Computed values

Calculations on wurtzite GaN with compensating vacancies on 4.17% of the cation sites and compensating vacancies on 4.17% of the N sites (stress-free, Ga46N46 cell, single domain) with HSE (remark: not checked against measurements) yield a piezoelectric constant e33 of 0.56 C/m², a piezoelectric constant e31 of -0.75 C/m², a piezoelectric constant e15 of -0.27 C/m² and a piezoelectric constant e31,f of a clamped film of -0.89 C/m².